DFT results

| Crystal | Symmetry | Theory | Result |
|---|---|---|---|
| orthorhombic BiSnBa<sub>2</sub>Sb | Pmmn | r2SCAN+rVV10 | permittivity at 633 nm (ε1) 3.7; permittivity at 633 nm (ε2) 12 |
| orthorhombic PtRu<sub>2</sub>Sc<sub>8</sub> | Imm2 | r2SCAN | electrons per atom (filled shells, Sc 3d) 1.8; band centre from the Fermi level (filled shells, Sc 3d) -1.48 eV; electrons per atom (filled shells, Ru 4d) 7.6; band centre from the Fermi level (filled shells, Ru 4d) -2.10 eV; electrons per atom (filled shells, Pt 5d) 8.9; band centre from the Fermi level (filled shells, Pt 5d) -3.75 eV |